PET-OMat-S (machine-learned potential) run on AlP₃N₄ in P4̄3m (remark: without LO-TO splitting) finished: maximum zone-center phonon frequency (no LO-TO splitting) = 446 cm⁻¹
GW (G₀W₀@PBE) run on Li2O in Fm-3m, at 10 GPa finished: calculated E_g = 7.71 eV [observed: Li2O (Fm-3m) at ambient pressure: band gap = 8.0 eV (single crystal)]